With r2SCAN with HSE06 band edges, we obtain for Li$_{Sr}$ in trigonal SrCa$_2$O$_3$ (#164) (remark: further charges may be stable) a zero phonon line (electron capture at charge 0) of 4.07 eV, a relaxation energy (electron capture at charge 0) of 0.95 eV, a mean phonon energy (electron capture at charge 0) of 47 meV, a lower bound on the Huang Rhys factor (electron capture at charge 0) of 20.2, a classical barrier to nonradiative capture (electron capture at charge 0) of 2.57 eV and an emission peak if radiative (electron capture at charge 0) of 3.12 eV. Calculations on a substitutionally disordered alloy of (In$_{0.25}$Lu$_{0.75}$)$_2$O$_3$ (#206) with HSE yield a calculated band gap of 4.42 eV. Calculations on orthorhombic CuSiO$_3$(001) (#51) (outermost layer O (out of SiO), subsurface Si (out of SiO) and 2 O, from the bulk band edges) with HSE yield an ionization potential of 8.17 eV. Calculations on V$_{Nd}$ in monoclinic Nd(IO$_3$)$_3$ (#14) with r2SCAN with HSE06 band edges (remark: further charges may be stable; 4f levels left out) yield a transition level above valence band (+1/-3) of 1.94 eV and a transition level below conduction band (+1/-3) of 2.97 eV. With HSE, we obtain for orthorhombic MgZn$_2$S$_3$(010) (#44) (outermost layer ZnS, subsurface MgS, from the bulk band edges) an ionization potential of 7.13 eV. With r2SCAN with HSE06 band edges, we obtain for B on O's site in B-Ta2O5 (C2/c) (site 8f at 0.11 0.45 0.97) (remark: further charges may be stable) a unpaired electrons (charge +3) of 0.00, a unpaired electrons (charge 0) of 1 and a unpaired electrons (charge -2) of 1. With r²SCAN, we obtain for an isolated Rh impurity in tetragonal V$_3$Au$_2$ (#139) (remark: it replaces Au) a heat of solution at saturation of 0.71 eV and a change of volume of -4.6 Å³ per solute atom. With HSE, we obtain for SiS2-type BeBr$_2$(010) (outermost layer Br, subsurface Be, from the bulk band edges) an ionization potential of 7.82 eV.